{"formula": "melt-quenched amorphous InGaZnO4 (quench rate 3 K/ps)", "case": "In atom (bonded to 5 O; 3.78 Å from the defect) at an O vacancy (charge 0; the missing O was bonded to 2 Ga and 1 Zn; nearest metals Ga at 1.4 Å, Zn at 1.4 Å, Ga at 2.1 Å, Zn at 3.5 Å and Zn at 3.6 Å)", "xc": "DFT-r2SCAN", "remark": "not checked against measurements; a learned potential made the glass; with the core hole its sign may differ", "initial-state In 1s binding-energy shift (relative to its element's mean in the defect-free film) [eV]": -0.14, "initial-state In 1s binding-energy shift (relative to the same atom without the defect) [eV]": -0.02}
{"formula": "amorphous In-Ga-Zn oxide (In:Ga:Zn = 3:2:1)", "case": "In atom (with a share of the trapped electrons; neighbours O at 2.22, 2.24, 2.26, 2.27, 2.30 and 2.58 Å; nearest metal In at 2.89 Å; 4.71 Å from the defect) at interstitial H (charge -1; as a hydroxyl; nearest metals Zn at 2.3 Å, In at 2.5 Å, Ga at 2.6 Å, In at 2.8 Å and In at 3.4 Å)", "xc": "DFT-r2SCAN", "remark": "not checked against measurements; a learned potential made the glass; it may ionize in a larger cell; metals trap two of the electrons, and in HSE06 such forms are almost never as stable as charge +1; without the cell's charged background, about 0.2 eV higher per unit of positive charge; with the core hole its sign may differ", "initial-state In 1s binding-energy shift (relative to its element's mean in the defect-free film) [eV]": 0.40, "initial-state In 1s binding-energy shift (relative to the same atom without the defect) [eV]": 0.15}